DFT results

Calculations on ErBi2O4Br [P4/mmm] with r²SCAN yield a V$_{zz}$(Bi) of -24.3 ×10²¹ V/m², a Bi-site field-gradient asymmetry parameter of 0.00, a magnitude of C$_{Q}$(Bi) of 248 MHz, a Bi NQR frequency ν$_{NQR}$ (highest line) of 41.3 MHz, a V$_{zz}$(O) of 6.25 ×10²¹ V/m² and an O-site field-gradient asymmetry parameter of 0.92.
With r²SCAN, we obtain for Y4Hf3O12 [P-1] an elastic modulus c$_{11}$ of 301 GPa, an elastic modulus c$_{12}$ of 137 GPa, an elastic modulus c$_{13}$ of 126 GPa, an elastic modulus c$_{22}$ of 251 GPa, an elastic modulus c$_{23}$ of 123 GPa and an elastic modulus c$_{33}$ of 261 GPa.
Calculations on Ac2TcO6 [P21/c] with HSE yield a calculated band gap E$_{g}$ of 1.3 eV.
Calculations on ordered Ba$_{0.8}$Sr$_{0.2}$H$_{2}$ [R$\bar{3}$m, No. 166] with r²SCAN yield an electron DOS effective mass of 1.2 mₑ, a CB effective density of states at 300 K of 3.4e+19 cm⁻³, a CB1–CB2 separation of 0.27 eV, an effective mass of a hole (m*$_{h}$) of 0.57 mₑ, a density-of-states mass m$_{d}$* for holes of 0.53 mₑ and a 300 K effective density of valence-band states N$_{V}$ of 9.7e+18 cm⁻³.